Simulation summary

| crystal | space group | system | method | density of states within about 0.2 eV of the Fermi level [states/eV per atom] |
|---|---|---|---|---|
| Os4Al | I4/m | on the lattice of Fe4Al | r2SCAN meta-GGA | 0.691 |